First-principles data

[DFT (PBEsol)] WSSe, 2D form, -1% biaxial strain in its plane: mean nearest-neighbour distance = 2.433 Å, thickness excluding van der Waals radii = 3.415 Å, minimum distance from W to its nearest neighbors = 2.389 Å, distance from tungsten to the furthest atom in its first coordination sphere = 2.521 Å
[MACE-MPA-0+D3(BJ) (machine-learned potential)] Sn2HfGeO8 (P2/m) (remark: without LO-TO splitting): highest Γ-point phonon frequency = 752 cm^-1